When FrNa2AsS4 (I-42m) (+1.5% biaxial strain in the (100) plane) is calculated with PET-MAD-S 1.6 (machine-learned potential), the energy relative to the unstrained cell is 1.288 meV/atom and the mean in-plane stress, positive in tension is 0.478 GPa.

We ran HSE06 on RuAg (P3m1, no. 156) and found that its density of states within about 0.2 eV of the Fermi level is 0.558 states/eV per atom, its spin polarisation near the Fermi level is -12.84 % and its largest spin moment on one atom is 1.664 μB.